Calculated properties

[MACE-MPA-0+D3(BJ) (machine-learned potential)] Cd3Se2Te (space group Imm2), P substituting for Se, 1 in 10: substitution energy = 1.23 eV
[GGA-PBEsol] Sc2CrH6 (space group No. 225), Mn substituting for Cr, substituted fraction x = 1/4: substitution energy = -0.44 eV
[HSE] Zn4SSe3 (space group P-43m), Cl substituting for S, 1 in 4 (remark: doubtful: it includes the strain energy of another functional's geometry): substitution energy = 1.88 eV
[HSE] WMoS2Te2 (space group No. 160), N substituting for S (next to 3 Mo), substituted fraction x = 1/8 (remark: doubtful: it includes the strain energy of another functional's geometry): substitution energy = 1.90 eV
[HSE] Y6As5S (space group No. 12), Sc substituting for Y (site 2 of 2), substituted fraction x = 1/18 (remark: doubtful: it includes the strain energy of another functional's geometry): substitution energy = 0.61 eV
[r²SCAN] Ca2GaAl2 (space group No. 12), Sn substituting for Ga, substituted fraction x = 1/6: substitution energy = 0.00 eV
[r²SCAN] NiHfP2 (space group P4/nmm), Al substituting for Ni, 1 in 8 (remark: doubtful): substitution energy = 0.66 eV
[GGA-PBEsol] MgCd5Se2Te4 (space group No. 156), As substituting for Te (site 3 of 4), substituted fraction x = 1/12: substitution energy = 1.64 eV
[optB88-vdW] ZrMo2VS8 (space group No. 25), Te substituting for S (next to 2 Mo and 1 V), substituted fraction x = 1/16 (remark: doubtful: it includes the strain energy of another functional's geometry): substitution energy = 1.15 eV
[r²SCAN] gamma'-MoC (space group No. 194), vanadium substituting for Mo (site 1 of 2), substituted fraction x = 1/16: substitution energy = 0.13 eV
[MACE-MPA-0 (machine-learned potential)] HfZr4TiN6 (space group Pm), C substituting for N (next to 2 Ti and 4 Zr), 1 in 12: substitution energy = 1.31 eV
[HSE] Ga7As2Sb5 (space group No. 8), Ge substituting for Sb (site 5 of 5), substituted fraction x = 1/15 (remark: doubtful: it includes the strain energy of another functional's geometry): substitution energy = 0.81 eV